Within PBE+D3(BJ), triclinic HfSTe (#2) (remark: doubtful: it relaxed to a cell whose proportions differ from the given one's by over 8%) is found to have a DOS near EF (about ±0.4 eV) of 0.148 states/eV per atom.